DFT results

* Mn₃Ir, (0001) thin film, roughly 8 angstroms thick: DFT (PBE) density of states within about 0.2 eV of the Fermi energy 1.118 states/eV per atom
* monoclinic TiSn₂Se₆ (C2/m), two-dimensional structure, N = 2 layers: r2SCAN+rVV10 density of states within about 0.2 eV of the Fermi energy 0.150 states/eV per atom
* (0001) rhombohedral Li₃Ga₂ surface (R-3m), 13.8 Å thick: MS2 density of states within about 0.2 eV of the Fermi energy 0.380 states/eV per atom
* rhombohedral ZrVC₂ (R-3m): DFT (PBE) density of states within about 0.2 eV of the Fermi energy 0.430 states/eV per atom, ⟨vF⟩ 4.129 10⁵ m/s
* WIrO4 (Cmmm), (010) surface, 13.3 Å film: DFT (PBE) density of states within about 0.2 eV of the Fermi energy 0.340 states/eV per atom
* (100) monoclinic Ir₃Ni₂ surface (C2/m), 7.5 Å thick: DFT (LDA) density of states within about 0.2 eV of the Fermi energy 1.593 states/eV per atom
* (11-20) hexagonal CoAg surface (P-6m2), 6.7 Å thick: WC density of states within about 0.2 eV of the Fermi energy 1.153 states/eV per atom, spin polarisation near the Fermi level -75.74 %, largest local magnetic moment (spin contribution) 1.807 Bohr magnetons
* monoclinic HfZrSe₃Te (Pm), two-dimensional structure, N = 3 layers: DFT (PBEsol) (remark: doubtful) density of states within about 0.2 eV of the Fermi energy 0.139 states/eV per atom